First-principles data

* BaBrI (No. 216), at 4 GPa: PET-OMAD-S+D3(BJ) (machine-learned potential) wavenumber of the lowest-lying optical phonon at the Brillouin zone centre (negative if imaginary) 108.5 cm^-1
* Cd2PbP2 (No. 115): PET-MAD-S 1.6 (machine-learned potential) wavenumber of the lowest-lying optical phonon at the Brillouin zone centre (negative if imaginary) 46.91 cm^-1
* ScGaN2 (No. 123), same cell size and shape as ScInN2: DFT (LDA) wavenumber of the lowest-lying optical phonon at the Brillouin zone centre (negative if imaginary) -173.6 cm^-1
* L21 AuAgZn2, +1.6% (001) biaxial strain: DFT-PBEsol wavenumber of the lowest-lying optical phonon at the Brillouin zone centre (negative if imaginary) 94.06 cm^-1
* K2PtCl6-type Rb2MoCl6: DFT (r2SCAN) wavenumber of the lowest-lying optical phonon at the Brillouin zone centre (negative if imaginary) 44.39 cm^-1
* Sc3AlN4 (No. 215), ε_[110] = +1.5%, uniaxial: DFT (r2SCAN) wavenumber of the lowest-lying optical phonon at the Brillouin zone centre (negative if imaginary) 226.0 cm^-1
* cubic perovskite sodium tantalate, ε_[001] = +3%, uniaxial: DFT (r2SCAN) wavenumber of the lowest-lying optical phonon at the Brillouin zone centre (negative if imaginary) -203.7 cm^-1
* Mg4CuBi2Sb3 (No. 6): PET-OMAD-S (machine-learned potential) wavenumber of the lowest-lying optical phonon at the Brillouin zone centre (negative if imaginary) 13.97 cm^-1
* BaCu2S2 (I4/mmm), -1% uniaxial strain along [100]: DFT-PBEsol wavenumber of the lowest-lying optical phonon at the Brillouin zone centre (negative if imaginary) 77.24 cm^-1
* vanadium disulfide, nanosheet, εyy = +3%, other strain components zero, y in-plane and ⊥ shortest lattice vector: revPBE wavenumber of the lowest-lying optical phonon at the Brillouin zone centre (negative if imaginary) 163.3 cm^-1
* alpha-LiFeO2-type lithium indium oxide, -2.4% (001) biaxial strain: PET-MAD-S 1.6 (machine-learned potential) wavenumber of the lowest-lying optical phonon at the Brillouin zone centre (negative if imaginary) 141.2 cm^-1
* GaAlSb2 (No. 160): DFT-PBEsol wavenumber of the lowest-lying optical phonon at the Brillouin zone centre (negative if imaginary) 45.11 cm^-1